DFT results

Crystal & Symmetry & Case & Method & Remark & Result \\
\hline
3C-SiC & F-43m & B–B defect pair (B(C)–B(Si)), most stable configuration of each charge state & HSE06 hybrid DFT & not checked against measurements & lowest eigenvalue of the elastic dipole tensor in charge state 0 (positive for lattice expansion) -0.2 eV; median of the three elastic dipole tensor eigenvalues for the defect with charge 0 (positive when the crystal tends to expand) 0.1 eV; P1 in the 0 charge state (elastic dipole principal values ordered P1 ≥ P2 ≥ P3, positive for dilatation of the crystal) 0.1 eV \\
m-ZrO2 & - & Se-on-O substitution, most stable configuration of each charge state & r2SCAN meta-GGA & not checked against measurements & minimum eigenvalue of the elastic dipole tensor P(q = +2), electron chemical potential at the VBM (positive for a defect that expands the host) 12.1 eV; intermediate principal value of the force dipole tensor (elastic dipole, positive for dilation of the crystal) in the +2 charge state, EF at the valence band top 14.9 eV; P_max(q = +2, EF = E_VBM), largest eigenvalue of the elastic dipole tensor (positive = expansion) 17.3 eV \\